First-principles data

Calculations on NpYCl$_{6}$ (C2, no. 5) with r²SCAN+rVV10 yield a computed single-layer band gap of 1.89 eV and a computed energy gap of an isolated layer including spin–orbit effects of 1.72 eV.

Calculations on Sb$_{3}$O$_{2}$F$_{5}$ (P2/c, no. 13) with HSE06 yield a computed single-layer band gap of 5.21 eV.